{"compound": "InSn2Sb", "space_group": "I-42d", "method": "r2SCAN+rVV10", "remark": "only rough, in a semimetal", "second-highest principal plasma energy divided by the highest": 0.96}
{"compound": "AuGaIn", "space_group": "R-3m", "method": "r2SCAN", "second-highest principal plasma energy divided by the highest": 1, "solar absorption efficiency of a flat surface [%]": 25, "light transmittance τ_v of a layer of thickness 10 nm under daylight illumination [%]": 12, "quasi-static Q_LSPR (−ε_1/ε_2) at 350 nm": 2.05, "reflectance R at λ = 350 nm [%]": 77, "reflectance contrast between polarisations at 350 nm [points]": 0}
{"compound": "MgNiSi", "space_group": "Pnma", "method": "r2SCAN", "second-highest principal plasma energy divided by the highest": 0.82, "solar absorption efficiency of a flat surface [%]": 39, "light transmittance τ_v of a layer of thickness 10 nm under daylight illumination [%]": 35, "quasi-static Q_LSPR (−ε_1/ε_2) at 532 nm": 0.20, "reflectance R at λ = 532 nm [%]": 50, "reflectance contrast between polarisations at 532 nm [points]": 13}
{"compound": "IrMg2Zr", "space_group": "Fm-3m", "method": "r2SCAN", "second-highest principal plasma energy divided by the highest": 1, "solar absorption efficiency of a flat surface [%]": 39, "light transmittance τ_v of a layer of thickness 10 nm under daylight illumination [%]": 36, "quasi-static Q_LSPR (−ε_1/ε_2) at 633 nm": 1.02, "reflectance R at λ = 633 nm [%]": 75, "reflectance contrast between polarisations at 633 nm [points]": 0}
{"compound": "NaBi3", "space_group": "Cmmm", "method": "r2SCAN", "second-highest principal plasma energy divided by the highest": 0.90, "solar absorption efficiency of a flat surface [%]": 33, "light transmittance τ_v of a layer of thickness 10 nm under daylight illumination [%]": 19, "quasi-static Q_LSPR (−ε_1/ε_2) at 633 nm": 0.63, "reflectance R at λ = 633 nm [%]": 69, "reflectance contrast between polarisations at 633 nm [points]": 25}
{"compound": "CaN4Ti3", "space_group": "P63/mmc", "method": "r2SCAN", "second-highest principal plasma energy divided by the highest": 1, "solar absorption efficiency of a flat surface [%]": 55, "light transmittance τ_v of a layer of thickness 200 nm under daylight illumination [%]": 0.00, "quasi-static Q_LSPR (−ε_1/ε_2) at 555 nm": 0.00, "reflectance R at λ = 555 nm [%]": 25, "reflectance contrast between polarisations at 555 nm [points]": 2}
{"compound": "Sc2Te", "space_group": "Pnma", "method": "r2SCAN", "second-highest principal plasma energy divided by the highest": 0.53, "solar absorption efficiency of a flat surface [%]": 54, "light transmittance τ_v of a layer of thickness 10 nm under daylight illumination [%]": 40, "quasi-static Q_LSPR (−ε_1/ε_2) at 800 nm": 0.00, "reflectance R at λ = 800 nm [%]": 47, "reflectance contrast between polarisations at 800 nm [points]": 4}
{"compound": "In4SbTe3", "space_group": "Pm-3m", "method": "r2SCAN", "second-highest principal plasma energy divided by the highest": 1, "solar absorption efficiency of a flat surface [%]": 42, "light transmittance τ_v of a layer of thickness 10 nm under daylight illumination [%]": 23, "quasi-static Q_LSPR (−ε_1/ε_2) at 633 nm": 0.00, "reflectance R at λ = 633 nm [%]": 49, "reflectance contrast between polarisations at 633 nm [points]": 0}
{"compound": "CrO2", "space_group": "Pbcn", "method": "r2SCAN+rVV10", "remark": "only rough, in a semimetal", "second-highest principal plasma energy divided by the highest": 0.91}
{"compound": "Hf2S4Zn", "space_group": "P-4m2", "method": "r2SCAN", "second-highest principal plasma energy divided by the highest": 1, "solar absorption efficiency of a flat surface [%]": 63, "light transmittance τ_v of a layer of thickness 10 nm under daylight illumination [%]": 84, "quasi-static Q_LSPR (−ε_1/ε_2) at 633 nm": 0.00, "reflectance R at λ = 633 nm [%]": 14, "reflectance contrast between polarisations at 633 nm [points]": 2}
{"compound": "Ca5RhSm2", "space_group": "C2/m", "method": "r2SCAN", "second-highest principal plasma energy divided by the highest": 0.90, "solar absorption efficiency of a flat surface [%]": 38, "light transmittance τ_v of a layer of thickness 10 nm under daylight illumination [%]": 50, "quasi-static Q_LSPR (−ε_1/ε_2) at 633 nm": 0.80, "reflectance R at λ = 633 nm [%]": 60, "reflectance contrast between polarisations at 633 nm [points]": 13}
{"compound": "BrOTh", "space_group": "P4/nmm", "method": "r2SCAN+rVV10", "second-highest principal plasma energy divided by the highest": 1, "solar absorption efficiency of a flat surface [%]": 71, "light transmittance τ_v of a layer of thickness 10 nm under daylight illumination [%]": 73, "quasi-static Q_LSPR (−ε_1/ε_2) at 633 nm": 0.00, "reflectance R at λ = 633 nm [%]": 17, "reflectance contrast between polarisations at 633 nm [points]": 8}
{"compound": "AlCaSi", "space_group": "Pnma", "method": "r2SCAN", "second-highest principal plasma energy divided by the highest": 0.71, "solar absorption efficiency of a flat surface [%]": 47, "light transmittance τ_v of a layer of thickness 10 nm under daylight illumination [%]": 27, "quasi-static Q_LSPR (−ε_1/ε_2) at 532 nm": 0.00, "reflectance R at λ = 532 nm [%]": 45, "reflectance contrast between polarisations at 532 nm [points]": 21}
{"compound": "Ga8Ge", "space_group": "Fmmm", "method": "r2SCAN", "second-highest principal plasma energy divided by the highest": 0.95, "solar absorption efficiency of a flat surface [%]": 11, "light transmittance τ_v of a layer of thickness 200 nm under daylight illumination [%]": 0.00, "quasi-static Q_LSPR (−ε_1/ε_2) at 555 nm": 1.91, "reflectance R at λ = 555 nm [%]": 87, "reflectance contrast between polarisations at 555 nm [points]": 2}
{"compound": "Mo2NO3", "space_group": "P21", "method": "r2SCAN", "second-highest principal plasma energy divided by the highest": 0.96, "solar absorption efficiency of a flat surface [%]": 65, "light transmittance τ_v of a layer of thickness 200 nm under daylight illumination [%]": 1, "quasi-static Q_LSPR (−ε_1/ε_2) at 555 nm": 0.00, "reflectance R at λ = 555 nm [%]": 31, "reflectance contrast between polarisations at 555 nm [points]": 12}
{"compound": "DyPbZr", "space_group": "P4/nmm", "method": "r2SCAN", "second-highest principal plasma energy divided by the highest": 1, "solar absorption efficiency of a flat surface [%]": 51, "light transmittance τ_v of a layer of thickness 10 nm under daylight illumination [%]": 24, "quasi-static Q_LSPR (−ε_1/ε_2) at 300 nm": 0.00, "reflectance R at λ = 300 nm [%]": 34, "reflectance contrast between polarisations at 300 nm [points]": 6}
{"compound": "Ga4LiPt2", "space_group": "R-3m", "method": "r2SCAN", "second-highest principal plasma energy divided by the highest": 1, "solar absorption efficiency of a flat surface [%]": 27, "light transmittance τ_v of a layer of thickness 10 nm under daylight illumination [%]": 48, "quasi-static Q_LSPR (−ε_1/ε_2) at 800 nm": 2.25, "reflectance R at λ = 800 nm [%]": 85, "reflectance contrast between polarisations at 800 nm [points]": 1}
{"compound": "Sc3AlN2", "space_group": "P63/mmc", "method": "r2SCAN", "second-highest principal plasma energy divided by the highest": 1, "solar absorption efficiency of a flat surface [%]": 50, "light transmittance τ_v of a layer of thickness 200 nm under daylight illumination [%]": 0.00, "quasi-static Q_LSPR (−ε_1/ε_2) at 555 nm": 0.13, "reflectance R at λ = 555 nm [%]": 44, "reflectance contrast between polarisations at 555 nm [points]": 10}
{"compound": "NaCl-type NdTe", "method": "r2SCAN+rVV10", "second-highest principal plasma energy divided by the highest": 1, "solar absorption efficiency of a flat surface [%]": 42, "light transmittance τ_v of a layer of thickness 10 nm under daylight illumination [%]": 79, "quasi-static Q_LSPR (−ε_1/ε_2) at 633 nm": 0.66, "reflectance R at λ = 633 nm [%]": 39, "reflectance contrast between polarisations at 633 nm [points]": 0}
{"compound": "Au4Pd2Sr", "space_group": "I4/mmm", "method": "r2SCAN", "second-highest principal plasma energy divided by the highest": 1, "solar absorption efficiency of a flat surface [%]": 41, "a* − b*": 0.0}
{"compound": "Ba2Bi3", "space_group": "I-43d", "method": "r2SCAN", "second-highest principal plasma energy divided by the highest": 1, "solar absorption efficiency of a flat surface [%]": 60, "light transmittance τ_v of a layer of thickness 10 nm under daylight illumination [%]": 50, "quasi-static Q_LSPR (−ε_1/ε_2) at 633 nm": 0.00, "reflectance R at λ = 633 nm [%]": 38, "reflectance contrast between polarisations at 633 nm [points]": 0}
{"compound": "Si3C13", "space_group": "P2", "method": "r2SCAN+rVV10", "second-highest principal plasma energy divided by the highest": 0.65, "solar absorption efficiency of a flat surface [%]": 72, "light transmittance τ_v of a layer of thickness 10 nm under daylight illumination [%]": 60, "quasi-static Q_LSPR (−ε_1/ε_2) at 1064 nm": 0.00, "reflectance R at λ = 1064 nm [%]": 23, "reflectance contrast between polarisations at 1064 nm [points]": 26}
{"compound": "C2TaZr", "space_group": "R-3m", "method": "r2SCAN", "second-highest principal plasma energy divided by the highest": 0.93, "solar absorption efficiency of a flat surface [%]": 45, "light transmittance τ_v of a layer of thickness 10 nm under daylight illumination [%]": 57, "quasi-static Q_LSPR (−ε_1/ε_2) at 633 nm": 0.00, "reflectance R at λ = 633 nm [%]": 27, "reflectance contrast between polarisations at 633 nm [points]": 1}
{"compound": "GaNa8Pd", "space_group": "P4/nmm", "method": "r2SCAN", "second-highest principal plasma energy divided by the highest": 1, "solar absorption efficiency of a flat surface [%]": 12, "light transmittance τ_v of a layer of thickness 10 nm under daylight illumination [%]": 71, "quasi-static Q_LSPR (−ε_1/ε_2) at 633 nm": 4.18, "reflectance R at λ = 633 nm [%]": 87, "reflectance contrast between polarisations at 633 nm [points]": 6}
{"compound": "Bi2LiMgSn2Y2", "space_group": "P-4m2", "method": "r2SCAN+rVV10", "second-highest principal plasma energy divided by the highest": 1, "solar absorption efficiency of a flat surface [%]": 52, "light transmittance τ_v of a layer of thickness 10 nm under daylight illumination [%]": 31, "quasi-static Q_LSPR (−ε_1/ε_2) at 1550 nm": 0.81, "reflectance R at λ = 1550 nm [%]": 69, "reflectance contrast between polarisations at 1550 nm [points]": 40}
{"compound": "Se10Sn4Y9", "space_group": "C2/m", "method": "r2SCAN", "second-highest principal plasma energy divided by the highest": 0.98, "solar absorption efficiency of a flat surface [%]": 61, "light transmittance τ_v of a layer of thickness 200 nm under daylight illumination [%]": 0.00, "quasi-static Q_LSPR (−ε_1/ε_2) at 555 nm": 0.00, "reflectance R at λ = 555 nm [%]": 27, "reflectance contrast between polarisations at 555 nm [points]": 8}
{"compound": "AgBa", "space_group": "Cmcm", "method": "r2SCAN", "second-highest principal plasma energy divided by the highest": 0.81, "solar absorption efficiency of a flat surface [%]": 43, "quasi-static Q_LSPR (−ε_1/ε_2) at 1064 nm": 0.32, "reflectance R at λ = 1064 nm [%]": 64, "reflectance contrast between polarisations at 1064 nm [points]": 4}
{"compound": "Au2LuMgSn2", "space_group": "P-4m2", "method": "r2SCAN", "second-highest principal plasma energy divided by the highest": 1, "solar absorption efficiency of a flat surface [%]": 52, "light transmittance τ_v of a layer of thickness 10 nm under daylight illumination [%]": 25, "quasi-static Q_LSPR (−ε_1/ε_2) at 633 nm": 0.00, "reflectance R at λ = 633 nm [%]": 41, "reflectance contrast between polarisations at 633 nm [points]": 3}
{"compound": "TaC", "space_group": "P63/mmc", "method": "r2SCAN+rVV10", "second-highest principal plasma energy divided by the highest": 1, "solar absorption efficiency of a flat surface [%]": 33, "light transmittance τ_v of a layer of thickness 10 nm under daylight illumination [%]": 35, "quasi-static Q_LSPR (−ε_1/ε_2) at 633 nm": 0.80, "reflectance R at λ = 633 nm [%]": 66, "reflectance contrast between polarisations at 633 nm [points]": 1}
{"compound": "AlB4Mg2Si", "space_group": "P-6m2", "method": "r2SCAN", "second-highest principal plasma energy divided by the highest": 1, "solar absorption efficiency of a flat surface [%]": 33, "light transmittance τ_v of a layer of thickness 10 nm under daylight illumination [%]": 33, "quasi-static Q_LSPR (−ε_1/ε_2) at 633 nm": 0.48, "reflectance R at λ = 633 nm [%]": 70, "reflectance contrast between polarisations at 633 nm [points]": 22}
{"compound": "In2TaW3O12", "space_group": "Pn-3m", "method": "r2SCAN+rVV10", "second-highest principal plasma energy divided by the highest": 1, "solar absorption efficiency of a flat surface [%]": 57, "light transmittance τ_v of a layer of thickness 200 nm under daylight illumination [%]": 2, "quasi-static Q_LSPR (−ε_1/ε_2) at 555 nm": 0.00, "reflectance R at λ = 555 nm [%]": 21, "reflectance contrast between polarisations at 555 nm [points]": 0}
{"compound": "Ca4GaSn3", "space_group": "Pmm2", "method": "r2SCAN", "second-highest principal plasma energy divided by the highest": 0.57, "solar absorption efficiency of a flat surface [%]": 56, "light transmittance τ_v of a layer of thickness 10 nm under daylight illumination [%]": 25, "quasi-static Q_LSPR (−ε_1/ε_2) at 800 nm": 0.00, "reflectance R at λ = 800 nm [%]": 42, "reflectance contrast between polarisations at 800 nm [points]": 19}